DFT results

## La2PdSi3 (space group Fmmm, orthorhombic), v_La (q = 0) (next to 4 Pd and 8 Si), supercell of 24 atoms
r²SCAN results
DOS within ~0.4 eV of EF: 0.357 states/eV per atom